DFT results

Within r2SCAN+rVV10, the Zn-Sn-Bi compound ZnSn2Bi (R3m) is found to have an average Bader volume of Zn of 17.9 Å3, an average Bader volume of Sn of 27.4 Å3 and an average Bader volume of Bi of 33.8 Å3. the Co-Pt compound CoPt3 (P4/mmm) was studied in r²SCAN, where its average Bader volume of Co equals 9.7 Å3 and its average Bader volume of Pt equals 15.9 Å3. the Ca-Mg-Cu-Ga compound Ca2Mg3Cu2Ga (Cm) was studied in r²SCAN, where its average Bader volume of Ca equals 16.1 Å3, its average Bader volume of Mg equals 12.9 Å3, its average Bader volume of Cu equals 30.7 Å3 and its average Bader volume of Ga equals 42.4 Å3. Within r²SCAN, Ti6VRh5 (Immm) is found to have an average Bader volume of Ti of 9.9 Å3, an average Bader volume of V of 14.1 Å3 and an average Bader volume of Rh of 20.4 Å3. C16H14N4O4 (P21/c) was studied in r2SCAN+rVV10, where its average Bader volume of C equals 9.2 Å3, its average Bader volume of H equals 5.3 Å3, its average Bader volume of O equals 17.7 Å3 and its average Bader volume of N equals 17.7 Å3. C16H12O5Zn (P2/c) was studied in r2SCAN+rVV10, where its average Bader volume of Zn equals 9.9 Å3, its average Bader volume of H equals 5.6 Å3, its average Bader volume of C equals 10.3 Å3 and its average Bader volume of O equals 16.0 Å3. Within r²SCAN, TlY3O6 (thallium yttrium oxide) (R-3) is found to have an average Bader volume of Tl of 15.9 Å3, an average Bader volume of Y of 13.1 Å3 and an average Bader volume of O of 15.8 Å3. Within r²SCAN, SrY2TiN4 (strontium yttrium titanium nitride) (Cmcm) is found to have an average Bader volume of Sr of 18.0 Å3, an average Bader volume of Y of 13.3 Å3, an average Bader volume of Ti of 8.4 Å3 and an average Bader volume of N of 17.4 Å3. Within r²SCAN, Bi2Ge2Zr5 (Cmce) is found to have an average Bader volume of Zr of 16.7 Å3, an average Bader volume of Ge of 23.8 Å3 and an average Bader volume of Bi of 34.0 Å3. Within r²SCAN, the Sr-Cu-Zn compound SrCuZn3 (Cmcm) is found to have an average Bader volume of Sr of 19.0 Å3, an average Bader volume of Cu of 19.8 Å3 and an average Bader volume of Zn of 19.4 Å3. Within r²SCAN, the Sr-Hf-Pt compound SrHfPt2 (P4/mmm) is found to have an average Bader volume of Sr of 18.3 Å3, an average Bader volume of Hf of 12.6 Å3 and an average Bader volume of Pt of 27.4 Å3. Within r²SCAN, CaNi9Si3 (calcium nickel silicide) (C2/m) is found to have an average Bader volume of Ca of 11.3 Å3, an average Bader volume of Ni of 11.9 Å3 and an average Bader volume of Si of 11.5 Å3. Within r²SCAN, the Y-Co-In compound Y8CoIn3 (P63mc) is found to have an average Bader volume of Y of 20.0 Å3, an average Bader volume of Co of 36.8 Å3 and an average Bader volume of In of 44.5 Å3. ZrNiIrSn (F-43m) was studied in r²SCAN, where its average Bader volume of Zr equals 12.8 Å3, its average Bader volume of Ni equals 13.9 Å3, its average Bader volume of Ir equals 22.2 Å3 and its average Bader volume of Sn equals 17.4 Å3. Within r2SCAN+U, Ba2LaFeO5 (P21/c) is found to have an average Bader volume of Ba of 24.4 Å3, an average Bader volume of La of 18.9 Å3, an average Bader volume of Fe of 9.9 Å3 and an average Bader volume of O of 16.1 Å3. Within r²SCAN, Y2Pd4Ga3Ge (yttrium palladium gallium germanide) (P-4m2) is found to have an average Bader volume of Y of 16.1 Å3, an average Bader volume of Pd of 21.4 Å3, an average Bader volume of Ga of 15.8 Å3 and an average Bader volume of Ge of 17.7 Å3. Within r²SCAN, MoCr10C3 (Fm-3m) is found to have an average Bader volume of Mo of 16.1 Å3, an average Bader volume of Cr of 10.9 Å3 and an average Bader volume of C of 10.5 Å3. GaGeI (Cmcm) was studied in r2SCAN+rVV10, where its average Bader volume of Ga equals 19.0 Å3, its average Bader volume of Ge equals 24.9 Å3 and its average Bader volume of I equals 45.8 Å3. the Cu-Au-Ga compound Cu2AuGa (P4/mmm) was studied in r²SCAN, where its average Bader volume of Cu equals 11.8 Å3, its average Bader volume of Au equals 19.0 Å3 and its average Bader volume of Ga equals 12.8 Å3. the Sr-Ir-Pt-In compound Sr2IrPtIn4 (Amm2) was studied in r²SCAN, where its average Bader volume of Sr equals 19.4 Å3, its average Bader volume of Ir equals 27.9 Å3, its average Bader volume of Pt equals 28.0 Å3 and its average Bader volume of In equals 25.2 Å3. Within r²SCAN, SrLaAuSi3 (Fmmm) is found to have an average Bader volume of Sr of 18.6 Å3, an average Bader volume of La of 23.3 Å3, an average Bader volume of Au of 29.0 Å3 and an average Bader volume of Si of 22.1 Å3. the Y-Mg compound Y4Mg3 (P6/mmm) was studied in r²SCAN, where its average Bader volume of Y equals 28.7 Å3 and its average Bader volume of Mg equals 29.2 Å3. AsFeO6V (P42nm) was studied in r2SCAN+U, where its average Bader volume of Fe equals 7.4 Å3, its average Bader volume of V equals 6.9 Å3, its average Bader volume of As equals 5.9 Å3 and its average Bader volume of O equals 11.3 Å3. Within r²SCAN, the Sc-Fe-Al compound ScFe4Al8 (I4/mmm) is found to have an average Bader volume of Sc of 11.6 Å3, an average Bader volume of Fe of 21.6 Å3 and an average Bader volume of Al of 10.8 Å3.